According to r2SCAN, tetragonal Sc35GeN31 in No. 99 has a bulk elastic modulus of 177 GPa.